With r2SCAN, we obtain for B20 cobalt monosilicide a negative of the reaction energy (−ΔE<sub>r</sub>) with solid S of 0.78 eV per S atom and a relative mass increase Δm/m<sub>0</sub> for the first S uptake step of 110.5 %.
With r2SCAN, we obtain for Fe2P-type Pd<sub>2</sub>Ge a negative of the reaction energy (−ΔE<sub>r</sub>) with solid S of 0.42 eV per S atom and a relative mass increase Δm/m<sub>0</sub> for the first S uptake step of 22.5 %.
Calculations on Rh<sub>6</sub>SbTe<sub>15</sub> (space group R3) with r2SCAN yield a negative of the reaction energy (−ΔE<sub>r</sub>) with solid S of 0.24 eV per S atom and a relative mass increase Δm/m<sub>0</sub> for the first S uptake step of 1.6 %.
With r2SCAN, we obtain for Pd<sub>6</sub>Sn<sub>2</sub>Ge (space group Pnma) (remark: the crystal is unstable) a negative of the reaction energy (−ΔE<sub>r</sub>) with solid S of 0.54 eV per S atom.